Simulation summary

According to DFT-r2SCAN, the Mn/ZrO2 interface (remark: a learned potential made the glass) has a work function of the parted electrode of 4.26 eV and a unrelaxed work of separation of 3.00 J/m². According to r2SCAN+rVV10 with HSE06 band edges, the hexagonal SrPd5 (10-10)/tetragonal AgGaSe2 (110) contact (remark: this method failed a lab check: a barrier's change between two metals on one substrate) has an electron barrier of 0.306 eV and a hole barrier of 1.08 eV. According to r2SCAN+rVV10, trigonal Ta2C (0001) on a monoclinic YTaO4 (001) substrate (remark: this method failed a lab check: work of separation) has a work of separation of 2.35 J/m². At the r2SCAN+rVV10 level, I4/mmm In(001) on I-42m NiSi3P4(100) (remark: this method failed a lab check: work of separation) shows a work of separation of 1.32 J/m². At the r2SCAN+rVV10 level, cubic Ni3Ge (100) on an orthorhombic Bi2GeO5 (100) substrate shows a shortest distance across of 1.86 Å and an interface dipole of 1.57 eV. According to r2SCAN+rVV10, hexagonal WS2 (0001) on a tetragonal NiF2 (101) substrate has a work of separation of 0.374 J/m², a shortest distance across of 2.92 Å and an interface dipole of -0.365 eV. At the r2SCAN+rVV10 level, P21/m Zn3Mo2O9(10-2) on P42/mnm TiO2(110), fit 2 shows a work of separation of 0.811 J/m², a shortest distance across of 1.83 Å and an interface dipole of 0.298 eV. At the DFT-r2SCAN level, the (100) surface of PbGa2O4 (space group Ama2) (another cut) shows a surface energy of 0.8 J/m². According to r2SCAN+rVV10, cubic AuZn (110) on a cubic La2O3 (110) substrate (remark: this method failed a lab check: work of separation) has a work of separation of 1.25 J/m². At the r2SCAN+rVV10 level, Aea2 Si2CN4(100) on Fm-3m RbI(100) shows a work of separation of 0.272 J/m², a shortest distance across of 2.58 Å and an interface dipole of 0.235 eV. At the r2SCAN+rVV10 level, cubic Ca3BiN (110) on a hexagonal CdSe (11-20) substrate shows a work of separation of 0.885 J/m², a shortest distance across of 2.17 Å and an interface dipole of -2.23 eV. According to r2SCAN+rVV10, orthorhombic W2C (101) on an orthorhombic SrV2O6 (100) substrate (remark: this method failed a lab check: work of separation) has a work of separation of 1.97 J/m².